CCSD(T)//ωB97X-D3(BJ) gives TeO2⁺ formation from gas-phase TeO3 (e⁻ + TeO3 → TeO2⁺ + O + 2e⁻) (remark: not checked against measurements; spin-contaminated) a thermochemical threshold at 0 K of 12.82 eV.
PBE0-D3(BJ) predicts that the gas-phase reaction Al(CH3CH(CH2)CH3)2F → AlH(CH3CH(CH2)CH3)F + CH3C(CH2)CH3 (remark: the same calculation in ωB97M-V missed its lab check on main-group barriers; the saddle lies below the separated products) has an enthalpy barrier at 298 K for one step of 109.6 kJ/mol and an activation entropy of an individual reaction step at 298 K and 1 bar of -14 J/(mol K).